| compound | symmetry | expt. | theory | atomization energy per atom [eV atom⁻¹] |
|---|---|---|---|---|
| tetragonal Cs₂AlH₅ | No. 123 | - | AFQMC | 2.426 |
| trigonal Ca₂SeF₂ | No. 164 | - | AFQMC | 4.968 |
| BiPTe2Br2 | Pm | - | AFQMC | 2.553 |
| orthorhombic In₂SeBrCl₃ | No. 42 | - | AFQMC | 2.524 |
| cubic Na₄HF₃ | No. 221 | - | AFQMC | 3.484 |
| α-lithium gallium oxide | No. 166 | - | AFQMC | 4.768 |
| triclinic KB₃S₅ | No. 1 | - | AFQMC | 4.548 |
| triclinic KHBrI | No. 1 | - | AFQMC | 2.441 |
| BiSBr | P3m1 | - | AFQMC | 2.912 |
| SrBe2P2 | P-3m1 | - | AFQMC | 3.958 |
| tetragonal silicon carbide (SiC) | No. 136 | SiC (phase not stated): cohesive energy = 6.14 eV per atom (heat of vaporization) | AFQMC | 6.383 |
| trigonal Ca₂CdO₃ | No. 164 | - | AFQMC | 4.727 |
| tetragonal Mg₂GeSiN₄ | No. 82 | - | AFQMC | 4.931 |
| SrBaO4 | C2/m | - | AFQMC | 4.527 |
| rhombohedral caesium bifluoride (CsHF₂) | No. 166 | - | AFQMC | 3.609 |
| monoclinic PNO | No. 9 | - | AFQMC | 4.927 |